formula  system  method  result
[Pt(C₃H₂O₄)(OH)₂(H₂O)₂] species in an aqueous medium  octahedral, singlet, ligand bound by 2 carboxyl O; ligand, in any protonation state: malonate  ωB97M-V/SMD//B3LYP-D4 with no outer waters  HOMO energy -10.286 eV; LUMO energy (may be a diffuse state) -0.333 eV; continuum solvation energy -206.0 kJ/mol; dipole moment 16.45 D
[Au(C₂H₇NO)₂(H₂O)]³⁺ dissolved in water  square planar, singlet, ligand bound by 1 alcohol OH and 2 amine N, protonated at alcohol O and coordinated alcohol O; ligand, in any protonation state: ethanolamine  ωB97M-V/SMD//B3LYP-D4 with no outer waters  HOMO energy -11.620 eV; LUMO energy (may be a diffuse state) -2.224 eV; continuum solvation energy -1829.2 kJ/mol; dipole moment (about the center of mass) 6.55 D
[Ce(H₂PO₄)₂(H₂O)₆]⁺ dissolved in water  square antiprismatic, doublet, ligand bound by 2 phosphoryl O, protonated at phosphoryl O ×4; ligand, in any protonation state: phosphate  ωB97M-V/SMD//B3LYP-D4 with no outer waters  HOMO energy -8.875 eV; LUMO energy (may be a diffuse state) 0.313 eV; continuum solvation energy -504.4 kJ/mol; dipole moment (about the center of mass) 24.26 D
aqueous [Hg(C10H12N2O8)(H2O)]²⁻  distorted capped trigonal prismatic, singlet, ligand bound by 2 amine N and 4 carboxyl O; ligand, in any protonation state: ethylenediaminetetraacetate  ωB97M-V/SMD//B3LYP-D4 with no outer waters  HOMO energy -8.833 eV; LUMO energy (may be a diffuse state) 0.555 eV; continuum solvation energy -756.9 kJ/mol; dipole moment (about the center of mass) 10.74 D
aqueous [TaO(C6H8N3O2)(OH)2]  distorted octahedral, singlet, ligand bound by 1 amine N, 1 carboxyl O and 1 ring N, protonated at ring N; ligand, in any protonation state: L-histidinate  ωB97M-V/SMD//B3LYP-D4 with no outer waters  HOMO energy -9.013 eV; LUMO energy (may be a diffuse state) 0.812 eV; continuum solvation energy -203.2 kJ/mol; dipole moment 19.19 D
aqueous [Y(C2H5O7P2)(H2O)6]  square antiprismatic, singlet, ligand bound by 2 phosphoryl O, protonated at alcohol O and phosphoryl O; ligand, in any protonation state: 1-hydroxyethane-1,1-diphosphonate  ωB97M-V/SMD//B3LYP-D4 with no outer waters  HOMO energy -9.501 eV; LUMO energy (may be a diffuse state) 0.449 eV; continuum solvation energy -493.0 kJ/mol; dipole moment 37.76 D